DFT results

[r2SCAN+D4] BiCmCl6 [No. 147]: volume = 24.9 Å³/atom
[DFT-r2SCAN] Li2FeBr4 [Cmmm]: volume = 23.2 Å³/atom
[r2SCAN+U] Cr2F5 [Imma]: density = 3.04 g/cm³, energy above competing phases = 47 meV/atom
[r2SCAN+rVV10 with independent particles and HSE06's gap, at long wavelengths] AlSb [No. 216], gap: HSE06, wavelength: 589, thickness: 500: long-wave refractive index by independent particles = 3.16, long-wave birefringence by independent particles = 0.000; vs measured: refractive index = 3.4 (zincblende, at 785 nm)
[DFT-PBE] WTiB2 [No. 38]: net moment = 0.00 μB/atom
[DFT-PBE] Pt5IrCr2 [No. 65]: density = 17.83 g/cm³, energy above competing phases = 22 meV/atom, cohesive energy = 5.63 eV/atom, states at Fermi level = 1.12 per eV per atom
[DFT-PBE] CrMo3F12 [R-3]: density = 3.96 g/cm³, energy above competing phases = 8 meV/atom, cohesive energy = 4.64 eV/atom
[DFT-PBE] AuCdI3 [No. 146]: net moment = 0.00 μB/atom
[DFT-PBE] PdBaP2 [No. 63]: energy of formation = -0.86 eV/atom
[DFT-HSE06] LuOI [R-3m]: theoretical least direct gap = 3.05 eV, density = 7.27 g/cm³, energy above competing phases = 74 meV/atom
[DFT-r2SCAN] NaMoClF3 [Cc]: theoretical band gap = 2.56 eV
[r2SCAN+U with independent particles and HSE06's gap, at long wavelengths] V2O3 [P21/m], gap: HSE06, wavelength: 589, thickness: 500: long-wave refractive index by independent particles = 2.13, long-wave birefringence by independent particles = 0.315